crystal, space group, system, method, remark, result
"AlN(10-10), with one NH2 on each top Al and one H on each top N, after adsorbing 8.6 HF per nm²", -, 0.93 nm² cell, r2SCAN+rVV10, "a rebuilt layer, which a real surface needn't reach", "mean net Bader charge before modification, lifted surface N atoms bonded to 1 added H atoms -1.55 e; average Bader atomic charge after the modification, for lifted surface N bonded to 1 of the added H -1.23 e"
one Mg atom on free-standing graphene with a six-atom hole (one ring) whose 6 rim atoms each carry one F, -, -, HSE06+rVV10 on r2SCAN+rVV10 geometries, not checked against measurements; a lower state that displaces an atom of the sheet isn't counted, trans-sheet penetration energy barrier measured from the deepest adsorption or binding site 1.16 eV
gas-phase reaction ScPh3 → ScPh2 + Ph, -, -, a collision-limit estimate on CCSD(T)//PBE0-D3(BJ), not checked against measurements, log10 of an upper bound on the high-pressure rate constant in s⁻¹ at 200 °C -20.1; log10 of an upper bound on the high-pressure rate constant in s⁻¹ at 300 °C -13.1; log10 of an upper bound on the high-pressure rate constant in s⁻¹ at 400 °C -8.2
"Hf0.5Zr0.5O2:Co (Pca2₁, 3.12% cation-site substitution, 1.56% of O sites vacant for charge balance)", -, "fully relaxed, one Zr16Hf15CoO63 SQS, uniform switching through the tetragonal P4_2/nmc structure", r2SCAN+rVV10, this method missed its lab check; real films switch at far lower fields, "intrinsic E_c from the steepest slope of the path (forward) 11.3 MV/cm; backward-switching intrinsic E_c, from the steepest gradient of the energy–polarization path 10.4 MV/cm"
ZnGaInO4, P2/m, "vacant O site adjacent to a Sn atom occupying an In lattice site, cation-ordered model, In site with 6 nearest-neighbour O averaging 2.19 Å, O site with 1 Ga and 3 In nearest neighbours averaging 2.15 Å, net spin moment 0 μB for charge +3 and 1 μB for charge +2, metastable structure for charge +2", HISS, one charge is never the lowest (negative U); the pair isn't bound at some charges; one vibration describes it poorly; from an extrapolated curve; such values missed their lab check, Huang–Rhys S of the final charge state +2 after a vertical transition at the geometry of charge state +3 45
beta-Si3N4, P63/m, "Ti on Si's site, charge -2, spin 1, about Cs symmetry, nucleus: Si with 4 N at 1.65 to 1.77 Å, 2.82 Å from the atom with the most spin", HSE, the isotropic part lacks core polarization, eigenvalue of A(²⁹Si) closest to zero -7.54 MHz; ²⁹Si hyperfine parameter A_2 (principal values ordered by magnitude) -8.03 MHz; ²⁹Si HF tensor principal value A_ii (largest in magnitude) -9.42 MHz
Si2Cl6 on clean monoclinic ZrO2(-111), -, "molecular adsorbate, areal density 0.75 nm⁻²", r2SCAN+rVV10, "at best metastable, as a reacted form is lower in r2SCAN+rVV10", "Q_Bader(adsorbate), net 0.05 e; shift in the local vacuum level above the surface upon adsorption 0.78 eV"
"MoOF4 + HCl → Mo(OH)ClF4 (addition, gas phase)", -, -, ωB97X-D3(BJ), -, "ΔS_r(T = 298 K, P = 1 bar) -128.4 J/(mol K); ΔZPVE from reactants to products 11.9 kJ/mol"
rubidium–iodine neutral-atom pair in isolation, -, for the lowest-energy unrestricted determinant found, scalar-relativistic LDA, unlike r2SCAN's, net unpaired electron count at an internuclear distance of 0.5 Å 4; net unpaired electron count at an internuclear distance of 1.4 Å 0.00
"AlEt3 adsorbed on hydroxylated rutile SnO2(110), with 4.7 terminal OH and 4.7 bridging OH per nm²", -, "coverage 0.78 per nm², reacted: split into AlC4H10 (on O) and C2H6O (with OH from the surface, unbound), 1 Al-C bond opened", RPBE-D3//r2SCAN+rVV10, "not checked against measurements; electrons probably enter the slab's conduction band, so it's sensitive to the cell and method; depends on the slab's thickness; counts from the monomer, though the vapour can be largely dimers; other products may be lower", reactive adsorption energy E_ads vs. gas-phase adsorbate (more negative = stronger binding) -2.09 eV
"F-covered bcc W(110) (7.9 F/nm², random deposition followed by annealing)", -, "mean of 2 realizations, slab cross-section 114 Å²", PBEsol + SOC + Boltzmann transport, the same calculation in r2SCAN missed its lab check, "fraction of drift momentum lost in surface scattering, 1 - p (0 if specular) 0.530; (ρ_film − ρ_0)·t/2 for a thick film with two identical surfaces, averaged over current directions 8.36 μΩ cm nm; thickness-normalised excess resistivity Δρ·d for one surface of a thick film, current in the [001] direction 8.71 μΩ cm nm; thickness-normalised excess resistivity Δρ·d for one surface of a thick film, current in the [1-10] direction 8.01 μΩ cm nm"
nucleophilic cleavage of the Ge–H bond in GeH(GeH3)2–H (a cluster model for Ge) by the F⁻ anion in aqueous media, -, "microsolvated by 6 additional H2O, c(etchant) = 1 mol/L, direct path without an adduct", LC-ωPBE-D3(BJ)/SMD//B3LYP-D4, this method missed its lab check; ωB97M-V's barriers for Ge and SiGe are far above those from measured etch rates, Gibbs free energy barrier at 25 °C (largest rise from the reactants or any preceding minimum) 163.5 kJ/mol; log10 of the Eyring rate constant per bond (s⁻¹) at 25 °C and 1 M etchant -15.8
diamond cubic Si, Fd-3m, "vanadium interstitial defect, charge +2, spin 3/2, about Td symmetry, nucleus: V with 10 Si at 2.47 to 2.76 Å, part of the defect and with the most spin", HSE, -, site spin magnetisation (Voronoi-cell integration) 2.402 electrons; s-orbital spin population in the atom's PAW sphere 0.020 electrons; site-projected net spin of p character (PAW sphere) 0.023 electrons; N_d↑ − N_d↓ in the atom's PAW sphere 2.186 electrons
[MoO(OH)(H2O)4]²⁺(aq) ⇌ [MoO(OH)2(H2O)3]⁺(aq) + H⁺(aq), -, -, ωB97M-V/SMD//B3LYP-D4 with no outer waters and a literature proton hydration energy, this method missed its lab check; the method's mean absolute error on like measurements is 4.1 log units, ionisation constant pKa at 25 °C -8.5; standard reaction free energy ΔG° at 25 °C -48.3 kJ/mol
"bare NiSi(010), in the setting Pnma, whose b is the shortest axis", -, "C atom (in C10H10Ru; bonded to H, 2 C and Ru; one of 8 alike) of reacted RuCp2 (rearranged), coverage 0.89 per nm²", PBEsol ΔSCF on r2SCAN+rVV10 geometries, "its lab check passed, but had no case like this; the thin slab distorts; the surface is metastable, as it has a lower form; other products may be lower", "C 1s core-level binding energy (CLBE, Fermi-level reference, aligned to one measured peak) 285.43 eV"
α-cristobalite SiO2(101) with 4.9 single silanols per nm², -, "band of the symmetric C-H stretch of CH3 bonded to O (2 modes per cell) at the reacting site after the step O-H* + Si(nPr)(OMe)3 → O-Si(nPr)(OMe)2* + MeOH, 1.6 nm² cell", rev-vdW-DF2, such values missed their lab check in r2SCAN+rVV10; the product may have lower forms, harmonic vibrational frequency (intensity-weighted average) 2932 cm-1
ZrAl, Cmcm, 0.2 at.% excess Zr, PBEsol + transition-state theory with r2SCAN vibrations, the same calculation in r2SCAN missed its lab check on diffusion in compounds; a lower path may exist, "activation energy for net-transport (not tracer) diffusion of Al along the a axis at 300 °C 2.90 eV; log10 D_Al (cm²/s) at 100 °C, ∥ a, net transport, not tracer -42.3; log10 D_Al (cm²/s) at 300 °C, ∥ a, net transport, not tracer -28.8; log10 D_Al (cm²/s) at 400 °C, ∥ a, net transport, not tracer -24.9"
the gas-phase ion-pair formation e⁻ + GaH(OMe) → GaH⁺ + OCH3⁻ + e⁻, -, -, PBE0-D3(BJ)//ωB97X-D3(BJ), not checked against measurements, thermodynamic threshold (T = 0 K) 9.24 eV
gaseous YCl3(C2H4), -, name: trichloro(ethylene)yttrium, ωB97X-D3(BJ), -, vibrational zero-point energy 1.534 eV
HCl-induced scission of the Ge–O linkage of Ge(OH)3-OH in the aqueous phase, -, "3 extra explicit H2O, [preassociated etchant] = 1 M, associative alternative to the lowest-energy path found", LC-ωPBE-D3(BJ)/SMD//B3LYP-D4, this method missed its lab check, Gibbs free energy barrier at 25 °C (largest rise from the reactants or any preceding minimum) 30.7 kJ/mol
"chlorine-modified α-Al2O3(0001) (5.1 O/nm² of the bare surface replaced, each by 2 Cl)", -, "reaction O(surface) + Cl2(g) → 2 Cl(surface) + 1/2 O2(g), surface unit cell of 1.37 nm²", HSE06//r2SCAN+rVV10, "not checked against measurements; a rebuilt layer, which a real surface needn't reach", ΔE_r averaged over coverage from 0 to this value -0.09 eV
"HfO2:Y (Pca2₁, 6.25% cation-site substitution, 1.56% of O sites vacant for charge balance)", -, "stress-free, single Hf30Y2O63 special quasirandom structure, collective polarization reversal through the Pbcm intermediate with oxygen crossing the cation planes", GGA-PBEsol, not checked against measurements, "polarization reversal barrier 164.8 meV per formula unit; energy offset of the reversed-polarization state from the starting state, without dopant migration 2.9 meV per formula unit; ½ΔP on switching, c-axis component 67.1 μC/cm²"
otherwise H-passivated 4H-SiC(000-1), -, "reaction SiH2(g) → SiH2* (addition to dangling bonds; one Si atom bonds to the bare site) at a bare C atom, H adsorbed on a neighbouring C atom, 0.98 nm² slab cell", r2SCAN+rVV10, not checked against measurements; a structure isn't fully relaxed, energy of the product relative to the separated reactants -3.48 eV
a-InGaZnO (In:Ga:Zn = 5:1:6) with one O atom replaced by F, -, "O site originally coordinated by two Zn (1.90, 1.93 Å) and one In (2.09 Å), Fermi level at the CBM, referenced to ½F2 and ½O2", DD-PBE0, a learned potential made the glass; not checked against measurements; one site in one model; includes a lasting rearrangement of the glass, E_f (q = +1) -1.18 eV